Relaxed structures from a DFT study of W on Si's site at the Si core of the 90° Shockley partial in SiC (F-43m)

They can include metastable forms and reference structures, such as a clean host or a free molecule. Learned potentials proposed many of the starting structures, and made any amorphous part.

The defect in the dipole's cell (C288Si287W, net moment 2 μB), relaxed in r2SCAN:
576
Lattice="15.0888 -15.1411 0.0158 16.9147 15.1411 -0.0209 0 0 12.3218" pbc="T T T"
Si 17.447 -12.285 0.013
C 12.052 -10.414 0.01
C 17.391 -10.397 0.009
Si 13.834 -9.778 0.01
C 8.443 -7.88 0.016
C 13.823 -7.883 0.007
Si 15.607 -7.253 0.006
C 15.645 -5.363 0.005
C 20.926 -5.376 0.006
Si 22.7 -4.784 0.023
Si 6.602 -4.692 0.01
Si 17.432 -4.733 0.003
C 22.753 -2.899 0.024
C 27.846 -2.914 0.008
C 6.525 -2.797 0.004
C 17.539 -2.844 0.001
Si 2.874 -2.196 0.011
Si 14.035 -2.196 0.002
C 2.615 -0.306 0.031
C 14.296 -0.313 0.002
Si 0.807 0.322 0.004
Si 6.012 0.329 0.016
C 5.714 2.195 -0.004
C 16.283 2.213 -0.002
C 27.266 2.159 0.005
C 11.071 2.343 -0.006
Si 18.083 2.844 -0.005
Si 29.04 2.83 -0.006
Si 12.829 2.898 0.001
C 18.156 4.735 0.001
C 23.549 4.684 0.029
C 12.869 4.764 0.006
Si 25.351 5.332 0.004
Si 14.632 5.378 0.003
Si 19.952 5.356 0.005
C 9.349 7.257 -0.001
C 14.637 7.256 0.006
C 19.968 7.255 0.002
Si 11.109 7.859 0.02
Si 16.401 7.889 0
Si 21.757 7.889 0.007
C 11.084 9.72 0.048
C 16.363 9.776 -0.004
C 21.732 9.791 -0.004
Si 12.829 10.358 0.006
Si 18.127 10.41 -0.007
C 18.03 12.299 -0.015
Si 14.47 12.909 -0.017
Si 10.917 0.497 0.133
Si 23.545 2.758 0.065
Si 24.523 -2.323 0.171
C 25.057 -0.499 0.607
Si 8.834 0.479 1.188
C 26.59 -0.492 1.316
C 9.41 -2.731 1.446
C 13.047 -12.935 1.547
C 14.735 -10.406 1.549
C 20.023 -10.361 1.538
Si 16.503 -9.77 1.549
C 11.13 -7.886 1.546
C 16.49 -7.884 1.546
C 21.768 -7.863 1.549
Si 12.93 -7.253 1.547
Si 18.26 -7.249 1.545
C 12.967 -5.352 1.546
C 18.292 -5.367 1.544
C 7.55 -5.296 1.546
Si 9.368 -4.661 1.506
Si 14.773 -4.729 1.546
Si 20.066 -4.75 1.547
C 20.15 -2.866 1.54
C 14.88 -2.836 1.547
Si 11.341 -2.15 1.526
Si 16.698 -2.203 1.539
C 22.173 -0.38 1.489
C 16.939 -0.317 1.526
Si 18.764 0.313 1.498
Si 30.171 0.312 1.511
C 13.654 2.221 1.542
C 18.964 2.201 1.528
Si 20.797 2.806 1.533
Si 4.94 2.911 1.547
Si 15.431 2.851 1.54
C 15.498 4.738 1.543
C 20.848 4.711 1.543
C 26.243 4.667 1.539
C 10.224 4.796 1.543
Si 6.689 5.423 1.524
Si 11.994 5.383 1.547
Si 17.277 5.37 1.541
C 17.291 7.26 1.541
C 22.668 7.254 1.549
Si 13.749 7.874 1.548
Si 19.072 7.892 1.54
C 13.714 9.751 1.549
C 19.04 9.787 1.536
Si 15.463 10.396 1.537
Si 20.82 10.43 1.535
C 15.37 12.281 1.524
Si 17.108 12.931 1.524
C 16.885 14.822 1.519
Si 14.808 -12.295 1.552
Si 11.13 -9.803 1.552
Si 23.545 -7.289 1.552
Si 7.545 -7.23 1.558
C 23.542 -5.442 1.56
Si 25.292 -4.836 1.626
C 3.822 -2.816 1.556
Si 21.925 -2.27 1.554
Si 26.965 -2.328 1.555
Si 5.608 -2.151 1.575
C 5.327 -0.27 1.625
C 11.761 -0.298 1.588
Si 3.471 0.344 1.569
Si 13.505 0.33 1.558
C 3.227 2.228 1.551
C 8.514 2.271 1.6
Si 26.268 2.728 1.552
Si 10.232 2.946 1.551
Si 22.655 5.33 1.567
C 11.991 7.245 1.558
C 25.263 -2.993 1.716
C 24.384 2.109 1.656
Si 23.921 0.233 1.869
C 9.105 -0.3 2.911
Si 8.605 -2.117 3.028
C 29.276 -0.336 3.011
Si 21.342 0.27 3.019
Si 27.4 0.265 2.963
C 15.7 -12.926 3.095
Si 17.445 -12.284 3.104
C 12.048 -10.422 3.088
C 17.388 -10.4 3.092
Si 13.832 -9.782 3.088
Si 19.142 -9.755 3.088
C 8.442 -7.883 3.095
C 13.823 -7.887 3.086
C 19.128 -7.883 3.087
Si 15.607 -7.255 3.085
Si 20.89 -7.263 3.087
Si 10.237 -7.231 3.083
C 15.646 -5.365 3.084
C 20.9 -5.408 3.089
C 10.258 -5.303 3.069
Si 22.668 -4.843 3.093
Si 12.082 -4.705 3.085
Si 17.431 -4.733 3.083
Si 6.653 -4.64 3.094
C 22.676 -3.017 3.09
C 27.847 -2.903 3.102
C 12.167 -2.806 3.094
C 17.536 -2.846 3.08
C 6.648 -2.674 3.094
Si 2.864 -2.199 3.09
Si 14.027 -2.191 3.089
Si 19.326 -2.221 3.077
C 2.617 -0.309 3.09
C 14.302 -0.308 3.11
C 19.548 -0.333 3.056
Si 0.817 0.323 3.073
Si 10.877 0.344 3.097
Si 16.109 0.325 3.085
C 11.045 2.234 3.079
C 16.291 2.213 3.077
C 21.66 2.158 3.096
C 27.241 2.164 3.065
C 5.816 2.352 3.076
Si 18.091 2.843 3.073
Si 29.029 2.819 3.061
Si 12.809 2.855 3.085
Si 7.576 2.954 3.059
C 12.852 4.736 3.086
C 18.162 4.737 3.078
C 23.546 4.683 3.128
C 7.577 4.806 3.051
Si 25.352 5.329 3.086
Si 9.342 5.399 3.076
Si 14.623 5.364 3.083
Si 19.958 5.359 3.082
C 14.631 7.245 3.086
C 9.337 7.253 3.084
C 19.978 7.265 3.08
Si 11.107 7.847 3.103
Si 16.397 7.883 3.081
Si 21.772 7.905 3.085
C 11.09 9.7 3.13
C 16.36 9.771 3.077
C 21.762 9.829 3.075
Si 12.826 10.358 3.095
Si 18.123 10.407 3.074
C 18.024 12.295 3.065
Si 14.464 12.917 3.056
Si 6.014 0.5 3.216
Si 23.533 2.758 3.185
Si 24.357 -2.347 3.268
C 23.845 -0.513 3.732
Si 8.11 0.506 4.25
C 22.305 -0.5 4.405
C 26.732 -0.38 4.548
C 13.031 -12.939 4.624
Si 14.799 -12.3 4.631
C 14.729 -10.409 4.63
C 20.025 -10.362 4.634
Si 11.148 -9.781 4.629
Si 16.498 -9.772 4.63
C 11.14 -7.875 4.621
C 16.485 -7.885 4.628
C 21.774 -7.876 4.624
Si 18.255 -7.251 4.625
Si 23.545 -7.283 4.639
Si 7.544 -7.234 4.637
Si 12.935 -7.249 4.624
C 12.973 -5.353 4.62
C 18.285 -5.373 4.625
C 23.543 -5.428 4.646
C 7.55 -5.304 4.633
Si 20.058 -4.761 4.625
Si 9.367 -4.67 4.624
Si 14.776 -4.729 4.623
C 20.135 -2.888 4.622
C 3.806 -2.832 4.623
C 14.887 -2.841 4.623
C 9.407 -2.746 4.622
Si 21.906 -2.327 4.612
Si 26.959 -2.272 4.632
Si 16.7 -2.203 4.62
Si 5.574 -2.147 4.628
C 16.943 -0.317 4.62
Si 3.415 0.334 4.647
Si 13.446 0.339 4.648
Si 18.745 0.317 4.602
Si 30.149 0.309 4.571
C 3.246 2.229 4.626
C 13.653 2.221 4.625
C 18.953 2.207 4.616
C 8.443 2.316 4.57
Si 15.434 2.848 4.619
Si 20.778 2.821 4.621
Si 26.337 2.807 4.637
Si 4.971 2.91 4.627
Si 10.202 2.899 4.604
C 15.498 4.736 4.622
C 20.841 4.721 4.627
C 26.278 4.711 4.621
C 10.217 4.766 4.611
Si 22.648 5.341 4.649
Si 6.694 5.406 4.6
Si 11.986 5.37 4.627
Si 17.278 5.366 4.62
C 11.987 7.235 4.639
C 17.291 7.257 4.62
C 22.665 7.259 4.63
Si 13.748 7.867 4.627
Si 19.07 7.887 4.62
C 13.715 9.741 4.628
C 19.036 9.78 4.614
Si 15.461 10.396 4.616
Si 20.815 10.421 4.614
C 15.368 12.286 4.602
Si 17.108 12.931 4.602
C 16.884 14.823 4.585
Si 25.3 -4.827 4.684
C 25.277 -2.974 4.74
Si 11.3 -2.158 4.651
C 5.162 -0.283 4.681
C 11.588 -0.275 4.695
C 24.556 2.142 4.741
Si 24.988 0.259 4.954
C 7.823 -0.293 5.955
Si 21.515 0.262 6.049
C 10.275 -5.336 6.149
Si 8.32 -2.147 6.09
C 19.636 -0.335 6.103
C 29.357 -0.34 6.126
Si 27.565 0.263 6.082
C 21.692 2.159 6.138
C 5.872 2.256 6.146
Si 7.588 2.933 6.1
C 7.576 4.791 6.13
Si 9.344 5.386 6.149
C 18.029 12.298 6.146
Si 14.469 12.907 6.143
C 15.702 -12.926 6.172
Si 17.452 -12.284 6.174
C 12.051 -10.414 6.171
C 17.39 -10.396 6.17
Si 13.832 -9.777 6.171
Si 19.143 -9.741 6.165
C 8.443 -7.883 6.177
C 13.821 -7.882 6.168
C 19.134 -7.867 6.165
Si 15.605 -7.252 6.168
Si 20.903 -7.251 6.164
Si 10.242 -7.244 6.163
C 15.644 -5.362 6.166
C 20.925 -5.378 6.168
Si 22.699 -4.786 6.184
Si 6.6 -4.698 6.171
Si 12.092 -4.719 6.161
Si 17.431 -4.731 6.165
C 22.753 -2.9 6.185
C 27.844 -2.917 6.168
C 6.523 -2.808 6.165
C 12.199 -2.828 6.159
C 17.539 -2.842 6.162
Si 2.872 -2.196 6.171
Si 14.037 -2.198 6.162
Si 19.337 -2.217 6.153
C 2.611 -0.309 6.192
C 14.302 -0.316 6.163
Si 0.806 0.321 6.165
Si 16.1 0.324 6.152
Si 6.05 0.359 6.176
C 16.29 2.212 6.159
C 27.263 2.158 6.166
C 11.084 2.343 6.152
Si 18.087 2.844 6.155
Si 23.544 2.757 6.226
Si 29.037 2.83 6.155
Si 12.836 2.898 6.16
C 18.157 4.735 6.162
C 23.549 4.683 6.189
C 12.871 4.764 6.167
Si 25.351 5.331 6.165
Si 14.633 5.378 6.164
Si 19.952 5.356 6.166
C 9.339 7.241 6.159
C 14.637 7.255 6.167
C 19.967 7.254 6.163
Si 11.103 7.851 6.181
Si 16.401 7.888 6.161
Si 21.756 7.887 6.167
C 11.081 9.714 6.209
C 16.363 9.775 6.157
C 21.73 9.788 6.157
Si 12.826 10.354 6.167
Si 18.127 10.409 6.154
Si 24.522 -2.324 6.332
Si 10.925 0.497 6.293
C 25.056 -0.5 6.768
Si 8.821 0.495 7.308
C 26.589 -0.494 7.477
C 9.414 -2.75 7.6
C 8.458 2.311 7.598
C 13.045 -12.935 7.706
Si 14.805 -12.295 7.709
C 14.734 -10.405 7.709
C 20.028 -10.367 7.693
Si 11.13 -9.804 7.713
Si 16.501 -9.769 7.708
C 11.13 -7.887 7.708
C 16.488 -7.882 7.706
C 21.773 -7.879 7.699
Si 12.929 -7.254 7.709
Si 23.545 -7.294 7.712
Si 7.545 -7.233 7.719
Si 18.258 -7.247 7.705
C 12.967 -5.353 7.708
C 18.29 -5.366 7.704
C 23.541 -5.446 7.721
C 7.55 -5.302 7.706
Si 9.37 -4.67 7.664
Si 14.772 -4.729 7.708
Si 20.065 -4.748 7.706
C 20.149 -2.865 7.7
C 3.823 -2.814 7.715
C 14.881 -2.836 7.709
Si 21.924 -2.27 7.715
Si 26.964 -2.33 7.716
Si 11.341 -2.156 7.683
Si 16.698 -2.203 7.701
Si 5.609 -2.147 7.725
C 22.172 -0.38 7.65
C 11.766 -0.304 7.743
C 16.94 -0.316 7.688
Si 3.476 0.342 7.722
Si 13.508 0.327 7.717
Si 18.764 0.314 7.66
Si 30.17 0.312 7.672
C 3.255 2.229 7.694
C 13.665 2.218 7.696
C 18.965 2.201 7.69
Si 26.267 2.728 7.713
Si 20.798 2.806 7.695
Si 4.979 2.903 7.677
Si 10.21 2.943 7.679
Si 15.437 2.851 7.699
C 15.5 4.738 7.703
C 20.848 4.711 7.704
C 26.243 4.667 7.7
C 10.221 4.792 7.7
Si 22.655 5.329 7.728
Si 6.694 5.405 7.669
Si 11.991 5.38 7.706
Si 17.278 5.37 7.702
C 11.989 7.242 7.718
C 17.292 7.26 7.702
C 22.668 7.252 7.71
Si 13.748 7.873 7.708
Si 19.072 7.892 7.701
C 13.713 9.749 7.71
C 19.04 9.787 7.696
Si 15.462 10.395 7.697
Si 20.82 10.43 7.695
C 15.369 12.28 7.685
Si 17.107 12.93 7.684
C 16.883 14.821 7.678
Si 25.291 -4.839 7.787
C 5.331 -0.26 7.769
C 24.383 2.108 7.818
C 25.263 -2.995 7.876
Si 23.92 0.233 8.03
C 9.108 -0.31 9.02
Si 27.4 0.265 9.124
Si 7.587 2.943 9.129
C 15.702 -12.927 9.246
Si 17.447 -12.285 9.245
C 17.389 -10.4 9.247
Si 13.831 -9.782 9.249
Si 19.144 -9.756 9.24
C 13.822 -7.887 9.248
C 19.128 -7.884 9.243
Si 15.606 -7.255 9.247
Si 20.891 -7.264 9.238
Si 10.237 -7.231 9.245
C 15.646 -5.365 9.246
C 20.901 -5.409 9.243
C 10.257 -5.304 9.231
Si 12.081 -4.705 9.247
Si 17.431 -4.733 9.245
C 17.536 -2.846 9.242
C 6.647 -2.676 9.246
Si 2.864 -2.199 9.248
Si 19.326 -2.221 9.238
Si 8.607 -2.121 9.168
C 2.618 -0.309 9.245
C 19.548 -0.333 9.218
C 29.276 -0.336 9.172
Si 0.817 0.323 9.229
Si 10.872 0.341 9.242
Si 16.108 0.325 9.247
Si 21.342 0.27 9.18
C 11.049 2.232 9.201
C 16.291 2.213 9.24
C 27.241 2.164 9.226
C 5.824 2.349 9.23
Si 18.091 2.842 9.235
Si 29.029 2.819 9.221
Si 12.81 2.854 9.228
C 12.852 4.735 9.244
C 18.161 4.736 9.24
C 7.578 4.799 9.201
Si 25.352 5.328 9.248
Si 9.342 5.397 9.235
Si 14.622 5.364 9.243
Si 19.958 5.359 9.243
C 14.631 7.245 9.246
C 9.337 7.251 9.245
C 19.978 7.265 9.241
Si 16.397 7.883 9.242
Si 21.772 7.905 9.245
C 16.359 9.77 9.238
C 21.762 9.828 9.236
Si 18.123 10.406 9.234
C 18.024 12.295 9.225
Si 14.464 12.917 9.217
C 12.048 -10.422 9.25
C 8.442 -7.884 9.257
Si 22.668 -4.843 9.253
Si 6.653 -4.641 9.251
C 22.676 -3.017 9.25
C 27.847 -2.903 9.263
C 12.166 -2.806 9.256
Si 14.026 -2.19 9.251
C 14.301 -0.307 9.271
C 21.66 2.158 9.258
Si 23.533 2.758 9.347
C 23.546 4.682 9.29
Si 11.107 7.846 9.264
C 11.09 9.699 9.291
Si 12.826 10.358 9.256
Si 24.357 -2.347 9.429
Si 6.013 0.494 9.367
C 23.845 -0.512 9.893
Si 8.119 0.478 10.36
C 22.306 -0.501 10.566
C 8.525 2.259 10.559
C 26.733 -0.38 10.709
Si 30.15 0.31 10.731
Si 10.232 2.9 10.734
Si 6.693 5.417 10.746
C 16.887 14.825 10.744
C 13.033 -12.938 10.783
Si 14.802 -12.3 10.788
C 14.731 -10.409 10.79
C 20.024 -10.359 10.791
Si 11.148 -9.781 10.791
Si 16.5 -9.774 10.789
C 11.14 -7.873 10.784
C 16.487 -7.887 10.788
C 21.771 -7.863 10.774
Si 18.257 -7.253 10.784
Si 23.546 -7.28 10.799
Si 7.544 -7.232 10.797
Si 12.935 -7.248 10.786
C 12.972 -5.352 10.783
C 18.287 -5.374 10.785
C 23.544 -5.425 10.806
C 7.55 -5.3 10.793
Si 20.06 -4.763 10.784
Si 25.301 -4.825 10.845
Si 9.365 -4.664 10.783
Si 14.776 -4.729 10.785
C 20.136 -2.89 10.782
C 3.805 -2.835 10.783
C 14.887 -2.84 10.784
C 9.402 -2.733 10.778
Si 21.907 -2.327 10.773
Si 26.959 -2.271 10.793
Si 5.574 -2.153 10.78
Si 11.297 -2.154 10.81
Si 16.7 -2.203 10.782
C 5.158 -0.296 10.826
C 16.942 -0.318 10.782
Si 3.412 0.334 10.801
Si 13.44 0.34 10.806
Si 18.744 0.317 10.764
C 3.224 2.228 10.77
C 13.642 2.222 10.782
C 18.952 2.207 10.778
Si 15.428 2.848 10.779
Si 20.778 2.821 10.782
Si 26.338 2.808 10.798
Si 4.94 2.915 10.761
C 15.496 4.736 10.783
C 20.841 4.721 10.788
C 26.279 4.712 10.783
C 10.219 4.766 10.77
Si 22.648 5.342 10.81
Si 11.988 5.371 10.787
Si 17.277 5.366 10.78
C 11.989 7.237 10.8
C 17.29 7.256 10.781
C 22.665 7.26 10.791
Si 13.749 7.868 10.788
Si 19.07 7.887 10.781
C 13.717 9.742 10.789
C 19.036 9.78 10.774
Si 15.462 10.397 10.777
Si 20.814 10.42 10.774
C 15.369 12.287 10.763
Si 17.109 12.932 10.762
C 25.278 -2.973 10.901
C 11.578 -0.27 10.85
C 24.557 2.143 10.902
Si 24.988 0.26 11.115
C 7.817 -0.254 12.119
Si 21.515 0.261 12.21
Si 27.566 0.264 12.243
W 7.589 2.854 12.245
C 15.7 -12.926 12.332
Si 19.144 -9.741 12.326
C 19.136 -7.868 12.326
Si 10.241 -7.24 12.325
Si 20.904 -7.249 12.324
C 10.273 -5.328 12.311
Si 12.091 -4.714 12.322
C 12.196 -2.823 12.321
Si 19.338 -2.219 12.314
Si 8.319 -2.133 12.252
C 19.636 -0.336 12.264
C 29.36 -0.338 12.287
Si 16.096 0.324 12.313
C 21.692 2.159 12.299
C 7.574 4.884 12.297
Si 9.355 5.403 12.312
